Computed values

r2SCAN+rVV10 run on amorphous Zn-Ga-O (cation ratio Zn:Ga = 60:40) (remark: a learned potential made the glass) finished: Cahill-Pohl minimum thermal conductivity at 300 K = 0.96 W/(m K), Cahill-Pohl minimum thermal conductivity at high temperature = 1.1 W/(m K), longitudinal speed of sound = 5.14 km/s, transverse speed of sound = 2.59 km/s